formula; space group; theory; remark; formation energy per atom [eV per atom]; expt.
Cs₂HfCl₄Br₂; C2/m, #12; PBEsol; -; -1.99; -
Mo2IrO6; P-3m1; PBEsol; not the ground state; -1.28; -
Sr₂Pd₃ZnGa₄; P4̄m2, #115; WC; doubtful: it includes the strain energy of another functional's geometry; -0.67; -
In₂GaAlSb₄; R3m, #160; PBEsol; -; -0.08; -
CsRbPtC₂; P3m1, #156; HSE06; -; -0.13; -
Ba₂Fe₂OSe₂Br₂; I4/mmm, #139; r2SCAN; -; -1.52; -
NbIr₂Al₅; I4/mmm, #139; HSE06; -; -0.81; -
MnFe2Co4Pd2; P3m1; r2SCAN; doubtful: it includes the strain energy of another functional's geometry; 0.10; -
4Hc-tantalum diselenide; -; r2SCAN+D3(BJ); -; -0.94; -
Fe₆RuGe; P4/mmm, #123; PET-OMat-S (machine-learned potential); -; 0.02; -
α-molybdenum digermanide; -; optB88-vdW; doubtful: it includes the strain energy of another functional's geometry; 0.02; -
YPd₅Se; P4/mmm, #123; MACE-MPA-0 (machine-learned potential); -; -0.60; -
Ag2GeS2Te; Cmc21; r2SCAN; -; -0.22; -
HfNb₃Mo₃Al; R3, #146; HSE06; doubtful: it includes the strain energy of another functional's geometry; -0.11; -
W₆AgSe₈; R3̄, #148; optB88-vdW; doubtful: it includes the strain energy of another functional's geometry; -0.25; -
HfPd₅Al₄; P4/mmm, #123; HSE06; -; -0.97; -
AlGaS2; Cm; vdW-DF2; doubtful: it includes the strain energy of another functional's geometry; -1.00; -
Ni₅Cu₄In₂Sb; P3m1, #156; vdW-DF; doubtful: it includes the strain energy of another functional's geometry; 0.18; -
Y3C2; R-3m; PBEsol; -; -0.32; -
MgSc₂ZrO; P4/mmm, #123; HSE06; doubtful: it includes the strain energy of another functional's geometry; -1.20; -
Li₉Mg₂CdO₃; P3̄m1, #164; PBEsol; -; -0.85; -
PbS; I4/mmm; r2SCAN; -; -0.69; PbS (Fm-3m): formation enthalpy -100 kJ/mol (298 K)
Zr2PdSi2; C2/m; LDA; doubtful: it includes the strain energy of another functional's geometry; -1.01; -
Ca₃InNSb₂; Immm, #71; PBEsol; -; -0.84; -
Co2TaAl; P4/mmm; PBEsol; -; -0.41; -
Al₄GaAs₅; I4̄, #82; LDA; doubtful: it includes the strain energy of another functional's geometry; -0.44; -
Al2Se5; C2/m; rev-vdW-DF2; doubtful: it includes the strain energy of another functional's geometry; -0.61; -
ErAgPb; P6̄2m, #189; PBEsol; -; -0.43; -
Hf₃PdO; Cmcm, #63; HSE06; -; -1.39; -
LaCuSe₃; R3̄c, #167; HSE06; doubtful: it includes the strain energy of another functional's geometry; -1.09; -
SrSe₄; C2/c, #15; PBEsol; -; -0.72; -
LaNiO₆Br; P312, #149; PBEsol; "not the ground state; doubtful: two programs disagree under PBEsol"; -1.05; -